{"formula": "Ni3Zn", "sg": "Pm-3m", "case": "in the unit cell of Ni3Al", "xc": "DFT (PBEsol)", "net spin moment [Bohr magnetons per atom]": 0.3}